Computed values

Q: What does PBEsol give for a (112̄0) slab of In₃P₂As (P3m1, No. 156) (t_film = 10.5 Å)?
A: The mean nearest-neighbour distance is 2.545 angstrom, the geometric slab thickness excluding atomic radii is 9.147 angstrom and the minimum distance between any two atoms is 2.506 angstrom.

Q: What does PBEsol give for a thin (100)-oriented layer of PdNi (t_film ≈ 13 Å, surface ∥ parent {111}_cubic, outermost Pd → Au)?
A: The electron work function is 5.34 eV.

Q: What does r2SCAN give for NiCu5 (C2/m)?
A: The cell parameter a is 4.355 angstrom, the unit cell dimension b is 7.554 angstrom, the c-axis lattice parameter is 4.350 angstrom, the mass per unit volume is 9.252 g/cm^3, the mean nearest-neighbour distance is 2.506 angstrom and the cell angle beta (conventional cell) is 109.2 °.

Task: estimate the PBE+U result for Cs₂NaCoF₆ (R3̄m, No. 166).
Answer: net magnetic moment μ 0.40 μ_B/atom

Task: estimate the LDA result for a (111) slab of AuCu3-type YIn₃ (Pm3̄m, No. 221) (t_film = 10.5 Å) (remark: doubtful).
Answer: near-Fermi-level density of states (DOS, window half-width ≈ 0.2 eV) 0.547 states/eV per atom

Task: estimate the PET-OMAD-S (machine-learned potential) result for Nb₅VAs₂ (P4̄m2, No. 115).
Answer: heat of formation -0.37 eV per atom

Q: What does PBE give for the (11-20) surface of w-BN (P63mc) (8.9 Å film)?
A: The surface formation energy is 2.17 J/m^2.

Task: estimate the MACE-MPA-0 (machine-learned potential) result for Ti₂HfCN₂ (I4/mmm, No. 139).
Answer: average volume per atom 10.6 A^3/atom

Q: What does LDA give for Sn₃S₅Se (P3m1, No. 156)?
A: The bulk modulus is 41 GPa.

When bulk InSb (sphalerite, F-43m) is measured, the band gap is 0.18 eV (at Γ).
Q: What does PW91 give for a (110) slab of zinc-blende indium antimonide (F4̄3m, No. 216) (t_film = 4.7 Å)?
A: The calculated lowest direct band-gap energy E_dir is 1.393 eV.

Q: What does PBEsol give for a (001) slab of Co₃NiSi₄ (P2₁, No. 4) (t_film = 8.9 Å)?
A: The electron work function is 4.75 eV.

Q: What does PBEsol give for a 2D slab of ordered Hf₀.₅Zr₀.₅NCl (R3m, No. 160) (1 monolayer)?
A: The calculated lowest direct band-gap energy E_dir is 2.274 eV.

Q: What does PBE give for a (101̄0) slab of CsNiCl3-type cesium cadmium bromide (t_film = 13.2 Å)?
A: The ionisation energy is 5.84 eV.

As measured, bulk ZnO (P63mc) has a band gap of 3.2 eV (300 K).
Task: estimate the rSCAN result for a (001) slab of rock-salt zinc oxide (t_film = 10.7 Å).
Answer: calculated lowest direct band-gap energy E_dir 2.870 eV

Task: estimate the r2SCAN result for a (001) slab of MnAl₁₂ (Im3̄, No. 204) (t_film = 3.7 Å).
Answer: near-Fermi-level density of states (DOS, window half-width ≈ 0.2 eV) 0.466 states/eV per atom, spin polarisation near the Fermi level -30.94 % and largest local magnetic moment (spin contribution) 3.285 μ_B

Q: What does HSE06 give for the (11-20) surface of Sn2SSe (R-3m) (4.1 Å film)?
A: The electron affinity (EA) is 3.43 eV.

Q: What does PBEsol give for a (001) slab of CoWP (Pnma, No. 62) (t_film = 6.7 Å)?
A: The near-Fermi-level density of states (DOS, window half-width ≈ 0.2 eV) is 0.713 states/eV per atom.

Q: What does LDA give for a (111) slab of Cu3Au-type MnNi₃ (t_film = 8.2 Å) (remark: doubtful: it includes the strain energy of another functional's geometry)?
A: The surface formation energy is 2.60 J/m^2.

Q: What does SevenNet-l3i5 (machine-learned potential) give for a chlorine dopant on an oxygen site in bismuth oxysulfide (Bi₂O₂S) (I4/mmm, No. 139) (1/10 substitution)?
A: The substitution energy is 2.17 eV.

Q: What does r2SCAN give for a neutral vacant gallium site (site 2 of 3) in ordered Ga₁.₅Al₀.₅O₃ (Cm, No. 8) (supercell size: 40 atoms)?
A: The net μ_spin per cell is 3 μ_B and the largest local magnetic moment (spin contribution) is 0.733 μ_B.

Q: What does PBEsol give for ordered In₁.₅Ga₀.₅O₃ (R3, No. 146)?
A: The heat of formation is -1.68 eV per atom.

Q: What does optB86b-vdW give for a (112̄0) slab of LaTiTaO₆ (P312, No. 149) (t_film = 10.5 Å) (remark: doubtful: it includes the strain energy of another functional's geometry)?
A: The surface formation energy is 1.15 J/m^2.

Task: estimate the LDA result for a (001) slab of α-chromium (t_film = 5.6 Å) (remark: doubtful).
Answer: near-Fermi-level density of states (DOS, window half-width ≈ 0.2 eV) 1.498 states/eV per atom

Task: estimate the PBEsol result for a (001) slab of TiMo₂Si₆ (C222, No. 21) (t_film = 12.9 Å).
Answer: surface formation energy 2.32 J/m^2